DFT results

[DFT-r2SCAN] LaTeF (space group P63/mmc), (10-11) surface: surface energy per unit area = 0.58 J/m2
[r²SCAN+rVV10] sulphur dioxide (SO2) (space group Aea2): magnetic moment = 0.00 μB per atom
[a fit to the RPA's screening (on r²SCAN's bands)] Zn4TeS3 (space group P-43m): range-separation parameter of the model dielectric function = 1.25 Å⁻¹
[BSE on r²SCAN] Hg2CdO2(SO4) (space group P-1), element: O, site: O2: Bethe-Salpeter exciton binding energy E_b of the first O 1s absorption peak = 0.2 eV, X-ray linear dichroism (XLD) at the oxygen K edge = 5.46 Mb